At the DFT (r2SCAN) level, a (001) slab of ferruccite (BF4Na) (space group Cmcm, no. 63) (13.7 Å slab) shows a mean distance to the nearest neighbour of 1.548 Å, a distance between the film's outermost nuclei of 12.39 Å and a shortest distance between two atoms of 1.389 Å. According to DFT (PBEsol), a (100) slab of ordered Ge0.5Si0.5O2 (space group Pmn2_1, no. 31) (5.6 Å slab) has a mean distance to the nearest neighbour of 1.716 Å, a distance between the film's outermost nuclei of 5.889 Å and a shortest distance between two atoms of 1.672 Å. According to DFT (r2SCAN), the (001) surface of tetragonal LaC2 (space group I4/mmm) (13.1 Å film) has a mean distance to the nearest neighbour of 1.714 Å, a distance between the film's outermost nuclei of 11.07 Å and a shortest distance between two atoms of 1.284 Å. According to DFT (PBEsol), a (001) slab of ClK (15.6 Å slab) has a mean distance to the nearest neighbour of 3.103 Å, a distance between the film's outermost nuclei of 12.50 Å and a shortest distance between two atoms of 3.089 Å. At the DFT (PBE) level, a (010) slab of GeN2OSi (space group Cc, no. 9) (5.7 Å slab) shows a mean distance to the nearest neighbour of 1.683 Å, a distance between the film's outermost nuclei of 4.378 Å and a shortest distance between two atoms of 1.627 Å. At the DFT (PBEsol) level, a (100) slab of AlGaInSb3 (space group Imm2, no. 44) (4.4 Å slab) shows a mean distance to the nearest neighbour of 2.652 Å, a distance between the film's outermost nuclei of 2.950 Å and a shortest distance between two atoms of 2.609 Å. According to DFT-LDA, a (010) slab of ordered Ga0.6Al0.4P (space group Cm, no. 8) (7.7 Å slab) has a mean distance to the nearest neighbour of 2.314 Å, a distance between the film's outermost nuclei of 6.195 Å and a shortest distance between two atoms of 2.299 Å. At the DFT (PBEsol) level, the (11-20) surface of Zn4SSeTe2 (space group P3m1) (8.2 Å film) shows a mean distance to the nearest neighbour of 2.415 Å, a distance between the film's outermost nuclei of 6.981 Å and a shortest distance between two atoms of 2.239 Å. At the DFT (PBEsol) level, a (001)-oriented film of Ag2Li (~14 Å slab cut parallel to {0001} of the hexagonal parent structure, with Cu occupying the outermost Ag sites) shows a mean distance to the nearest neighbour of 2.686 Å, a height between the outermost atoms of 11.61 Å and a distance from a replaced site to the nearest atom of the rest of the film of 2.613 Å. At the DFT (PBEsol) level, a (11-20) slab of wurtzite InSb (6.9 Å slab) shows a mean distance to the nearest neighbour of 2.813 Å, a distance between the film's outermost nuclei of 5.120 Å and a shortest distance between two atoms of 2.796 Å. At the DFT (PBEsol) level, a (100) slab of As2Ru2Sr (space group I4/mmm, no. 139) (6.2 Å slab) shows a mean distance to the nearest neighbour of 2.555 Å, a distance between the film's outermost nuclei of 4.328 Å and a shortest distance between two atoms of 2.343 Å. According to DFT (PBEsol), a (11-20) slab of ordered In0.5Ga0.5Sb (space group P3m1, no. 156) (4.5 Å slab) has a mean distance to the nearest neighbour of 2.649 Å, a distance between the film's outermost nuclei of 3.027 Å and a shortest distance between two atoms of 2.605 Å. According to DFT (r2SCAN), a (11-20) slab of 3R-CuO2Rh (6.1 Å slab) has a mean distance to the nearest neighbour of 1.865 Å, a distance between the film's outermost nuclei of 4.463 Å and a shortest distance between two atoms of 1.807 Å. According to DFT-LDA, a (11-20) slab of ordered Mg0.25Zn0.75O (space group P3m1, no. 156) (6.4 Å slab) has a mean distance to the nearest neighbour of 1.885 Å, a distance between the film's outermost nuclei of 4.876 Å and a shortest distance between two atoms of 1.839 Å. At the DFT (PBEsol) level, a (11-20) slab of F3Rh (space group R-3c, no. 167) (12.2 Å slab) shows a mean distance to the nearest neighbour of 1.950 Å, a distance between the film's outermost nuclei of 11.84 Å and a shortest distance between two atoms of 1.872 Å. At the PBE+D3(BJ) level, an ultrathin sheet of Janus PtSSe (space group P3m1, no. 156) (number of layers: 3) shows a mean distance to the nearest neighbour of 2.449 Å, a height between the outermost atoms of 12.13 Å and a mean spacing of the layers of 4.794 Å.